Simulation summary

Q: What does r2SCAN give for GaSb (F-43m) (under a constant hydrostatic pressure of 8 GPa, in tension along [111], other stresses relaxed, stress and strain counted from the hydrostatic state)?
A: The transverse strain along [1-10] at 1% tensile strain is -0.3 %, the transverse strain along [1-10] at 2.5% tensile strain is -0.6 %, the transverse strain along [1-10] at 5% tensile strain is -1.2 %, the transverse strain along [1-10] at 7.5% tensile strain is -1.7 %, the transverse strain along [1-10] at 10% tensile strain is -2.1 % and the transverse strain along [1-10] at 12.5% tensile strain is -2.6 %.

Q: What does r2SCAN give for MgZnO2 (Pmc21) with Si on 12.5% of the Mg sites (2.6×10²¹ cm⁻³) (ordered alloy, periodic array of neutral dopants, at the undoped r2SCAN lattice, no spin-orbit coupling) (remark: the same calculation in HSE06 missed its lab check; the Fermi level is uncertain)?
A: The EF − E_VBM is 4.564 eV and the energy upshift ΔE of the fundamental absorption edge is 1.934 eV.

Task: estimate the rev-vdW-DF2 result for the band of the scissor of PH2 bonded to Si (one mode per cell) at the reacting site after the step PH3(g) → PH2* + H* (at the two atoms of one dimer (bare Si and bare Si)) on clean 2×1-reconstructed Si0.75Ge0.25(001) surface (2.4 nm² cell) (remark: not checked against measurements; the product may have lower forms).
Answer: out-of-plane IR intensity per cell 2.0 km/mol

Q: What does r2SCAN give for an ordered alloy with Cu on 1 of 8 Ti sites in TiN (Fm-3m) (neutral Ti7CuN8 cell of symmetry R3m, in tension along [100], other stresses relaxed) (remark: the cell distorts with no load, and only one orientation of that was followed)?
A: The true stress at 1% elongation is 3.37 GPa, the true stress at 2.5% elongation is 8.12 GPa, the true stress at 5% elongation is 14.9 GPa, the true stress at 6.2% elongation is 17.1 GPa, the true stress at 7.5% elongation is 18.5 GPa and the true stress at 8.8% elongation is 18.8 GPa.

Task: estimate the r2SCAN result for Pb at the Cu/β-Si3N4 coincidence phase boundary, (111) plane of Cu against (0001) plane of β-Si3N4 (most stable site, one solute atom per 0.50 nm², matched at 9:1 surface cells, rotated by 0°, Si3N4 strained by -0.3% and -0.3%) (remark: an idealized interface, with no sites tried inside the Si3N4).
Answer: nearest Cu neighbour distance from the Pb solute 2.58 Å, nearest N neighbour distance from the Pb solute 3.16 Å, nearest Si neighbour distance from the Pb solute 3.36 Å, q_Bader of the Pb solute 0.28 e and volume of the Voronoi polyhedron around the Pb solute 15.7 Å^3

Task: estimate the DD-RSH-CAM result for the Ti_Sb defect in Bi1 Sb1 Te3 (P2/m) (an ordered alloy) (remark: a charge may not be stable; this method missed its lab check).
Answer: maximum stable charge state, q_max 0.00 e and lowest stable charge state -1 e

Task: estimate the HSE06-D3(BJ)//r2SCAN+rVV10 with a CCSD(T) cluster correction result for the etch step (*N)2SiF2 + H2O(g) → (*N)SiF2(OH) + *NH (H2O breaking the Si-N back bond; once the site has reacted with 1 HF) on β-Si3N4(10-10) with 4.5 × 10¹⁴ NH2/cm² and 4.5 × 10¹⁴ NH/cm² (1.32 nm² cell) (remark: not checked against measurements).
Answer: energy change on adsorption of the intact reactant (negative if bound) -0.66 eV and reaction energy ΔEr (product relative to isolated reactants) -0.34 eV

Q: What does r2SCAN give for a Ga dangling bond with three N back-bonds plus an added F atom near the interface between Si3N4 and the polar faces of GaN (0.6 Å into the GaN from interface 1, the Ga face, (0001), of GaN against Si3N4) (remark: one site in one model; the site was built around H, so may be tight; a lower structure may be missing; the passivant also bonds to other atoms; not checked against measurements)?
A: The Eb(F) at constant q = 0 (vs. free F atom, Eb > 0 means bound) is 6.33 eV and the F binding energy relative to the gas-phase atom (positive when bound, EF midway between the VBM and CBM of GaN) is 5.55 eV.